Task: estimate the DFT (r2SCAN) result for rhombohedral SrTiH4 (R-3m) (at 2 GPa).
Answer: near-Fermi-level density of states (DOS, window half-width ≈ 0.2 eV) 0.323 states/eV per atom

Task: estimate the DFT (PBEsol) result for tetragonal CsRbWO4 (I-4).
Answer: computed minimum vertical band gap 4.385 eV

Q: What does DFT (r2SCAN) give for Ni2AuAgIn4 (P2/m)?
A: The density is 9.244 g cm⁻³, the nearest-neighbor distance averaged over all atoms is 2.621 Å, the lattice constant a is 5.222 Å, the b is 4.216 Å, the c is 7.192 Å and the lattice angle β of the conventional cell is 90.47 °.

Task: estimate the HSE06+D3 result for orthorhombic SeO3 (Cmcm).
Answer: density 2.502 g cm⁻³, nearest-neighbor distance averaged over all atoms 1.591 Å, lattice constant a 5.781 Å, b 10.28 Å, c 5.671 Å and average nearest-neighbor distance at the 3-coordinate Se site 1.593 Å
In the lab, SeO3 (P-421c) shows a density of 3.44 g/cm³.

Q: What does hybrid DFT (HSE06) give for Co6PtNi2 (P-3m1)?
A: The formation enthalpy is -0.14 eV/atom.

Q: What does WC give for tetragonal K2NaTiOF5 (I4mm)?
A: The computed Eg is 4.29 eV.

Q: What does r2SCAN+rVV10 give for triclinic C4H5NO4S (P-1)?
A: The computed minimum vertical band gap is 3.978 eV.

Task: estimate the DFT (PBEsol) result for BaZnInGa2 (Imm2).
Answer: θD from the mean sound velocity 251.3 K

Q: What does hybrid DFT (HSE06) give for tetragonal Mg2AgAlTe4 (I-42m) (-1% biaxial strain in the (100) plane)?
A: The cell volume per atom is 32.0 Å³/atom.

Q: What does DFT (PBEsol) give for Rb2K2AgAuP2 (Pm)?
A: The cell volume per atom is 28.8 Å³/atom.

Task: estimate the AM05 result for hcp Ti.
Answer: near-Fermi-level density of states (DOS, window half-width ≈ 0.2 eV) 1.115 states/eV per atom and average Fermi velocity 2.733 10⁵ m/s

Task: estimate the hybrid DFT (HSE06) result for defect chalcopyrite CoGa2S4 (spins up-up-down).
Answer: largest atomic spin magnetic moment 2.473 Bohr magnetons

Task: estimate the hybrid DFT (HSE06) result for Sn5S2SeTe2 (C2/m) (on the lattice of Pb5S2SeTe2).
Answer: computed Eg 0.30 eV

Task: estimate the MACE-MPA-0+D3(BJ) (machine-learned potential) result for tetradymite-type Bi2Te2Se (+1.5% uniaxial strain along [1-100]).
Answer: cell volume per atom 32.2 Å³/atom

Task: estimate the hybrid DFT (HSE06) result for BaSr2Ti3O9 (P4/mmm) (+0.5% biaxial strain in the (100) plane).
Answer: computed minimum vertical band gap 3.425 eV

Task: estimate the optB88-vdW result for 1T-HfSe2 (P-3m1).
Answer: cell volume per atom 25.7 Å³/atom

Task: estimate the DFT (PBEsol) result for trigonal TlNO2 (P3121) (-1.2% biaxial strain in the (0001) plane).
Answer: electron effective mass 0.94 m_e

Q: What does PBEsol+DMFT give for rutile VO2 (+3.38% shear strain between [110] and [001])?
A: The largest paramagnetic-state d-shell local moment at long times is 0.674 Bohr magnetons, the maximum instantaneous local moment of a d shell is 1.582 Bohr magnetons and the quasi-particle mass in units of the bare band mass is 2.032.

Q: What does DFT (LDA) give for orthorhombic CoFe (Cmme) (+3.38% shear strain between [010] and [100])?
A: The computed Eg is 0.00 eV.
Experimentally, unstrained CoFe (phase not stated) has a band gap of 0 eV (metallic, no gap).

Q: What does BEEF-vdW give for orthorhombic ZrInSn (Cmcm)?
A: The near-Fermi-level density of states (DOS, window half-width ≈ 0.2 eV) is 0.523 states/eV per atom.

Q: What does MACE-MPA-0 (machine-learned potential) give for Nb2Cr3Fe (R-3m)?
A: The elastic stiffness coefficient c44 is 66.89 GPa, the Voigt-Reuss-Hill Poisson ratio ν_VRH is 0.334, the longitudinal sound velocity vl (polycrystalline) is 5.847 km/s, the isotropic aggregate VS is 2.919 km/s and the θD from the mean sound velocity is 405.8 K.

Task: estimate the mBEEF result for rhombohedral YHfN2 (R-3m).
Answer: near-Fermi-level density of states (DOS, window half-width ≈ 0.2 eV) 0.214 states/eV per atom and average Fermi velocity 9.012 10⁵ m/s

Q: What does PBEsol+D3 give for orthorhombic B3AlP4 (Amm2)?
A: The cell volume per atom is 13.6 Å³/atom.

Q: What does DFT (PBEsol) give for YSc2GaN4 (Cm)?
A: The B0 is 180 GPa.